DFT results

At the r2SCAN+rVV10 level, amorphous Si₁₄.₈Al₁₃.₃La₈.₉O₆₃ (remark: a learned potential made the glass; this method failed its lab check; its conductivities tend to be low) shows a Allen-Feldman thermal conductivity (600 K) of 0.934 W/(m K).

According to r2SCAN+rVV10, amorphous Bi₁₉Ta₁₅O₆₆ (remark: a learned potential made the glass; this method failed its lab check; its conductivities tend to be low) has a Allen-Feldman thermal conductivity (100 K) of 0.308 W/(m K), a Allen-Feldman thermal conductivity (150 K) of 0.412 W/(m K), a Allen-Feldman thermal conductivity (200 K) of 0.489 W/(m K), a Allen-Feldman thermal conductivity (250 K) of 0.545 W/(m K), a Allen-Feldman thermal conductivity (400 K) of 0.635 W/(m K) and a Allen-Feldman thermal conductivity (500 K) of 0.663 W/(m K).

According to r2SCAN+rVV10, amorphous Ti₁₉.₂Al₁₇O₆₃.₈ (remark: a learned potential made the glass; this method failed its lab check; its conductivities tend to be low) has a Allen-Feldman thermal conductivity (600 K) of 1.60 W/(m K).

According to r2SCAN+rVV10, amorphous Al75Te25 oxide (remark: a learned potential made the glass; this method failed its lab check; its conductivities tend to be low) has a Allen-Feldman thermal conductivity (600 K) of 1.17 W/(m K).

At the r2SCAN+rVV10 level, amorphous La₁₇.₉Al₁₀.₇Hf₉.₅O₆₁.₉ (remark: a learned potential made the glass; this method failed its lab check; its conductivities tend to be low) shows a Allen-Feldman thermal conductivity (100 K) of 0.380 W/(m K), a Allen-Feldman thermal conductivity (150 K) of 0.516 W/(m K), a Allen-Feldman thermal conductivity (200 K) of 0.614 W/(m K), a Allen-Feldman thermal conductivity (250 K) of 0.682 W/(m K), a Allen-Feldman thermal conductivity (400 K) of 0.788 W/(m K) and a Allen-Feldman thermal conductivity (500 K) of 0.820 W/(m K).

According to r2SCAN+rVV10, amorphous Si₃₇.₆Al₄.₇O₈.₇N₄₉.₁ (remark: a learned potential made the glass; this method failed its lab check; its conductivities tend to be low) has a Allen-Feldman thermal conductivity (600 K) of 1.78 W/(m K).

According to r2SCAN+rVV10, amorphous GaGeSe (atomic ratio Ga:Ge:Se = 7:35:58) (remark: a learned potential made the glass; this method failed its lab check; its conductivities tend to be low) has a Allen-Feldman thermal conductivity (100 K) of 0.161 W/(m K), a Allen-Feldman thermal conductivity (150 K) of 0.174 W/(m K), a Allen-Feldman thermal conductivity (200 K) of 0.180 W/(m K), a Allen-Feldman thermal conductivity (250 K) of 0.183 W/(m K), a Allen-Feldman thermal conductivity (400 K) of 0.186 W/(m K) and a Allen-Feldman thermal conductivity (500 K) of 0.187 W/(m K).

At the r2SCAN+rVV10 level, amorphous Si25Sb7Te68 (remark: a learned potential made the glass; this method failed its lab check; its conductivities tend to be low) shows a Allen-Feldman thermal conductivity (600 K) of 0.116 W/(m K).

At the r2SCAN+rVV10 level, amorphous Sn₂₇.₆In₆.₉O₆₅.₅ (remark: a learned potential made the glass; this method failed its lab check; its conductivities tend to be low) shows a Allen-Feldman thermal conductivity (600 K) of 0.903 W/(m K).

At the r2SCAN+rVV10 level, amorphous SbSeS (atomic ratio Sb:Se:S = 38:57:5) (remark: a learned potential made the glass; this method failed its lab check; its conductivities tend to be low) shows a Allen-Feldman thermal conductivity (100 K) of 0.162 W/(m K), a Allen-Feldman thermal conductivity (150 K) of 0.173 W/(m K), a Allen-Feldman thermal conductivity (200 K) of 0.177 W/(m K), a Allen-Feldman thermal conductivity (250 K) of 0.179 W/(m K), a Allen-Feldman thermal conductivity (400 K) of 0.182 W/(m K) and a Allen-Feldman thermal conductivity (500 K) of 0.182 W/(m K).

At the r2SCAN+rVV10 level, amorphous Hf₂₂Al₁₈.₈O₃₃.₂N₂₆ (remark: a learned potential made the glass; this method failed its lab check; its conductivities tend to be low) shows a Allen-Feldman thermal conductivity (600 K) of 0.988 W/(m K).

At the r2SCAN+rVV10 level, amorphous In₂₃.₃Al₁₀Zn₈.₃O₅₈.₃ (remark: a learned potential made the glass; this method failed its lab check; its conductivities tend to be low) shows a Allen-Feldman thermal conductivity (100 K) of 0.416 W/(m K), a Allen-Feldman thermal conductivity (150 K) of 0.556 W/(m K), a Allen-Feldman thermal conductivity (200 K) of 0.656 W/(m K), a Allen-Feldman thermal conductivity (250 K) of 0.725 W/(m K), a Allen-Feldman thermal conductivity (400 K) of 0.832 W/(m K) and a Allen-Feldman thermal conductivity (500 K) of 0.864 W/(m K).

According to r2SCAN+rVV10, amorphous Sb44S56 (remark: a learned potential made the glass; this method failed its lab check; its conductivities tend to be low) has a Allen-Feldman thermal conductivity (600 K) of 0.214 W/(m K).

At the r2SCAN+rVV10 level, amorphous Si₃₆.₁La₄.₅O₂₀.₈N₃₈.₇ (remark: a learned potential made the glass; this method failed its lab check; its conductivities tend to be low) shows a Allen-Feldman thermal conductivity (600 K) of 1.27 W/(m K).

According to r2SCAN+rVV10, amorphous Al65Na35 oxide (remark: a learned potential made the glass; this method failed its lab check; its conductivities tend to be low) has a Allen-Feldman thermal conductivity (100 K) of 0.512 W/(m K), a Allen-Feldman thermal conductivity (150 K) of 0.734 W/(m K), a Allen-Feldman thermal conductivity (200 K) of 0.886 W/(m K), a Allen-Feldman thermal conductivity (250 K) of 0.993 W/(m K), a Allen-Feldman thermal conductivity (400 K) of 1.17 W/(m K) and a Allen-Feldman thermal conductivity (500 K) of 1.22 W/(m K).

According to r2SCAN+rVV10, amorphous Zr₂₄.₇Hf₆.₇Si₂O₆₆.₇ (remark: a learned potential made the glass; this method failed its lab check; its conductivities tend to be low) has a Allen-Feldman thermal conductivity (100 K) of 0.447 W/(m K), a Allen-Feldman thermal conductivity (150 K) of 0.637 W/(m K), a Allen-Feldman thermal conductivity (200 K) of 0.775 W/(m K), a Allen-Feldman thermal conductivity (250 K) of 0.872 W/(m K), a Allen-Feldman thermal conductivity (400 K) of 1.02 W/(m K) and a Allen-Feldman thermal conductivity (500 K) of 1.07 W/(m K).

At the r2SCAN+rVV10 level, amorphous GeSbTeSe (atomic ratio Ge:Sb:Te:Se = 11:43:21:25) (remark: a learned potential made the glass; this method failed its lab check; its conductivities tend to be low) shows a Allen-Feldman thermal conductivity (600 K) of 0.159 W/(m K).

According to r2SCAN+rVV10, amorphous Sn₁₈.₅Al₁₀.₉Ga₆.₉O₆₃.₇ (remark: a learned potential made the glass; this method failed its lab check; its conductivities tend to be low) has a Allen-Feldman thermal conductivity (600 K) of 1.03 W/(m K).

According to r2SCAN+rVV10, amorphous Hf₂₄.₄La₁₆.₂O₃₂.₁N₂₇.₃ (remark: a learned potential made the glass; this method failed its lab check; its conductivities tend to be low) has a Allen-Feldman thermal conductivity (600 K) of 0.823 W/(m K).

At the r2SCAN+rVV10 level, amorphous Zn₁₂.₄Sn₁₂In₁₁.₆Ga₄O₅₉.₉ (remark: a learned potential made the glass; this method failed its lab check; its conductivities tend to be low) shows a Allen-Feldman thermal conductivity (100 K) of 0.457 W/(m K), a Allen-Feldman thermal conductivity (150 K) of 0.603 W/(m K), a Allen-Feldman thermal conductivity (200 K) of 0.703 W/(m K), a Allen-Feldman thermal conductivity (250 K) of 0.772 W/(m K), a Allen-Feldman thermal conductivity (400 K) of 0.877 W/(m K) and a Allen-Feldman thermal conductivity (500 K) of 0.909 W/(m K).

At the r2SCAN+rVV10 level, amorphous GeTeSe (atomic ratio Ge:Te:Se = 25:12:63) (remark: a learned potential made the glass; this method failed its lab check; its conductivities tend to be low) shows a Allen-Feldman thermal conductivity (600 K) of 0.137 W/(m K).

At the r2SCAN+rVV10 level, amorphous InGeSeS (atomic ratio In:Ge:Se:S = 14:22:6:58) (remark: a learned potential made the glass; this method failed its lab check; its conductivities tend to be low) shows a Allen-Feldman thermal conductivity (600 K) of 0.221 W/(m K).

At the r2SCAN+rVV10 level, amorphous Si52H25C23 at 2.187 g/cm³ (remark: a learned potential made the glass; this method failed its lab check; its conductivities tend to be low) shows a Allen-Feldman thermal conductivity (100 K) of 0.325 W/(m K), a Allen-Feldman thermal conductivity (150 K) of 0.462 W/(m K), a Allen-Feldman thermal conductivity (200 K) of 0.555 W/(m K), a Allen-Feldman thermal conductivity (250 K) of 0.617 W/(m K), a Allen-Feldman thermal conductivity (400 K) of 0.714 W/(m K) and a Allen-Feldman thermal conductivity (500 K) of 0.744 W/(m K).

At the r2SCAN+rVV10 level, amorphous Hf₂₁.₇Mg₈.₃Ti₄.₃Si₁.₈O₆₃.₉ (remark: a learned potential made the glass; this method failed its lab check; its conductivities tend to be low) shows a Allen-Feldman thermal conductivity (100 K) of 0.391 W/(m K), a Allen-Feldman thermal conductivity (150 K) of 0.559 W/(m K), a Allen-Feldman thermal conductivity (200 K) of 0.689 W/(m K), a Allen-Feldman thermal conductivity (250 K) of 0.784 W/(m K), a Allen-Feldman thermal conductivity (400 K) of 0.937 W/(m K) and a Allen-Feldman thermal conductivity (500 K) of 0.985 W/(m K).

At the r2SCAN+rVV10 level, amorphous Al62B20Si11Ca7 oxide (remark: a learned potential made the glass; this method failed its lab check; its conductivities tend to be low) shows a Allen-Feldman thermal conductivity (100 K) of 0.482 W/(m K), a Allen-Feldman thermal conductivity (150 K) of 0.718 W/(m K), a Allen-Feldman thermal conductivity (200 K) of 0.892 W/(m K), a Allen-Feldman thermal conductivity (250 K) of 1.02 W/(m K), a Allen-Feldman thermal conductivity (400 K) of 1.23 W/(m K) and a Allen-Feldman thermal conductivity (500 K) of 1.30 W/(m K).

At the r2SCAN+rVV10 level, amorphous Si₂₆.₁Y₈.₇O₆₅.₂ (remark: a learned potential made the glass; this method failed its lab check; its conductivities tend to be low) shows a Allen-Feldman thermal conductivity (600 K) of 0.928 W/(m K).

According to r2SCAN+rVV10, amorphous SiCN₀.₃₈₁ (density 2.716 g/cm³) (remark: a learned potential made the glass; this method failed its lab check; its conductivities tend to be low) has a Allen-Feldman thermal conductivity (100 K) of 0.503 W/(m K), a Allen-Feldman thermal conductivity (150 K) of 0.804 W/(m K), a Allen-Feldman thermal conductivity (200 K) of 1.02 W/(m K), a Allen-Feldman thermal conductivity (250 K) of 1.17 W/(m K), a Allen-Feldman thermal conductivity (400 K) of 1.41 W/(m K) and a Allen-Feldman thermal conductivity (500 K) of 1.49 W/(m K).

According to r2SCAN+rVV10, amorphous Sn₂₄.₇Si₈.₇O₆₆.₇ (remark: a learned potential made the glass; this method failed its lab check; its conductivities tend to be low) has a Allen-Feldman thermal conductivity (100 K) of 0.377 W/(m K), a Allen-Feldman thermal conductivity (150 K) of 0.496 W/(m K), a Allen-Feldman thermal conductivity (200 K) of 0.575 W/(m K), a Allen-Feldman thermal conductivity (250 K) of 0.631 W/(m K), a Allen-Feldman thermal conductivity (400 K) of 0.719 W/(m K) and a Allen-Feldman thermal conductivity (500 K) of 0.747 W/(m K).

At the r2SCAN+rVV10 level, a-Hf0.46Al0.38Si0.16O1.81 (remark: a learned potential made the glass; this method failed its lab check; its conductivities tend to be low) shows a Allen-Feldman thermal conductivity (100 K) of 0.360 W/(m K), a Allen-Feldman thermal conductivity (150 K) of 0.527 W/(m K), a Allen-Feldman thermal conductivity (200 K) of 0.658 W/(m K), a Allen-Feldman thermal conductivity (250 K) of 0.756 W/(m K), a Allen-Feldman thermal conductivity (400 K) of 0.922 W/(m K) and a Allen-Feldman thermal conductivity (500 K) of 0.976 W/(m K).

At the r2SCAN+rVV10 level, amorphous In₃₁.₂Ga₈.₈O₆₀ (remark: a learned potential made the glass; this method failed its lab check; its conductivities tend to be low) shows a Allen-Feldman thermal conductivity (100 K) of 0.448 W/(m K), a Allen-Feldman thermal conductivity (150 K) of 0.587 W/(m K), a Allen-Feldman thermal conductivity (200 K) of 0.682 W/(m K), a Allen-Feldman thermal conductivity (250 K) of 0.747 W/(m K), a Allen-Feldman thermal conductivity (400 K) of 0.846 W/(m K) and a Allen-Feldman thermal conductivity (500 K) of 0.875 W/(m K).

According to r2SCAN+rVV10, amorphous Al₃₃.₉Si₅.₁O₆₁ (remark: a learned potential made the glass; this method failed its lab check; its conductivities tend to be low) has a Allen-Feldman thermal conductivity (600 K) of 1.74 W/(m K).

At the r2SCAN+rVV10 level, amorphous GeSbTe (atomic ratio Ge:Sb:Te = 14:24:62) (remark: a learned potential made the glass; this method failed its lab check; its conductivities tend to be low) shows a Allen-Feldman thermal conductivity (100 K) of 0.143 W/(m K), a Allen-Feldman thermal conductivity (150 K) of 0.148 W/(m K), a Allen-Feldman thermal conductivity (200 K) of 0.151 W/(m K), a Allen-Feldman thermal conductivity (250 K) of 0.152 W/(m K), a Allen-Feldman thermal conductivity (400 K) of 0.153 W/(m K) and a Allen-Feldman thermal conductivity (500 K) of 0.153 W/(m K).